Calculated properties

* MoSe2, sheet: PW91 EA 3.84 eV
* BiSbSeTe2, sheet, uniaxial strain of +3.2% in the sheet plane, transverse to the shortest primitive vector, no Poisson relaxation: PBEsol EA 4.91 eV
* ordered Bi2Se0.5Te2.5, sheet: PBEsol+D3 (remark: doubtful) EA 4.74 eV
* CoNiBr4, sheet, biaxial in-plane strain ε = +2.25%: HSE06 EA 4.67 eV